- Zn4SSe2Te [Pmm2], under uniaxial strain of -1% in the [100] direction: vdW-DF-cx calculated smallest direct gap 1.165 eV
- InCu3O2 [Cmme]: DFT (LDA) (remark: doubtful: it includes the strain energy of another functional's geometry) energy of formation -0.47 eV/atom